Simulation summary

ordered ScTe2.5S0.5 [Cm, monoclinic]; OFR2 (remark: doubtful: it includes the strain energy of another functional's geometry); ΔH_mix relative to ScTe3 (Cmcm) and ScS3 (Cmcm): 31.77 meV/atom